Within GGA-PBE, a slab cut parallel to the (001) plane of AgAu4 (slab thickness ca. 7 Å, Miller indices {110} in the underlying cubic lattice, Li substitution at the outermost Au positions) is found to have a density of states within about 0.2 eV of the Fermi energy of 0.277 states/eV per atom.
Within GGA-PBE, a neutral In antisite on the Ag site (site 1 of 4) in orthorhombic SnInAg6 (space group Pmm2) (32-site supercell, all Δμ = 0 relative to the elemental phases) (remark: doubtful) is found to have an energy of formation of -0.16 eV.
Within r²SCAN, the cubic potassium fluorosilicate(110) surface (thickness t = 5.8 Å) is found to have a valence band maximum below the vacuum level of 8.74 eV.
the trigonal GaInSc2O6(10-10) surface (space group P-3m1) (thickness t = 11.7 Å) was studied in GGA-PBE, where its E_vac − E_CBM equals 3.18 eV.
the orthorhombic GaIn2P3(010) surface (space group Imm2) (thickness t = 18.2 Å) was studied in WC, where its theoretical band-gap energy equals 0.97 eV.
Within WC, a (10-10)-oriented surface of hexagonal hafnium nitride (HfN) (space group P63/mmc) (thickness t = 5.4 Å) is found to have a density of states within about 0.2 eV of the Fermi energy of 0.333 states/eV per atom.
Within r²SCAN, a neutral Sc antisite on the In site (site 1 of 2) in rhombohedral In2Sc2YN5 (space group R3m) (30-site supercell, all Δμ = 0 relative to the elemental phases) is found to have an energy of formation of -4.26 eV.
the cubic ZnAg3(111) surface (space group Pm-3m) (thickness t = 9.2 Å) was studied in revPBE, where its WF equals 4.42 eV.
A 2D form of monoclinic BiSbSeTe2 (space group C2/m) (thickness 1 layer) was studied in PBE+D3(BJ), where its mean distance to the closest neighbouring atom equals 2.982 Å, its thickness between the outermost atoms equals 7.200 Å, its lattice parameter a equals 4.211 Å and its unit-cell parameter b equals 7.306 Å.
monoclinic Al4GaInN6 (space group Cm) was studied in HSE (remark: doubtful: it includes the strain energy of another functional's geometry), where its ΔH_mix relative to GaAl2N3 (Cmc21) and InAl2N3 (Cmc21) equals 12.81 meV/atom.
monoclinic SnMg2SiO6 (space group Cc) was studied in GGA-PBEsol, where its average distance from Sn to its 4 nearest neighbors equals 1.998 Å.
Within PBE+rVV10L, substitutional Se on the As site in tetragonal Y2AsBr3 (space group P4/mmm) (1 out of 4) is found to have a density of states within about 0.4 eV of the Fermi energy of 0.178 states/eV per atom.